Simulation summary

Calculations on niobium dissolved at low concentration in Ti<sub>5</sub>Al<sub>2</sub>C<sub>3</sub> (R-3m, rhombohedral) with r²SCAN yield a heat of solution of Nb of -0.39 eV, a heat of solution of Nb at saturation of 0.03 eV and a change of volume by one atom of Nb of 1.0 Å³.

With r²SCAN, we obtain for the (110) face of MgNi<sub>2</sub>Sb (Fm-3m, cubic) (spin-restricted) a work function of 4.11 eV.

With r²SCAN, we obtain for Zn<sub>15</sub>RuO<sub>12</sub>S<sub>4</sub> (Cm, monoclinic) a density of 5.41 g/cm³, an energy above competing phases of 150 meV/atom and a cohesive energy of 3.59 eV/atom.

Calculations on Hf<sub>2</sub>TiO<sub>6</sub> (C2/m, monoclinic) with r²SCAN+U yield a formation energy of -3.60 eV per atom.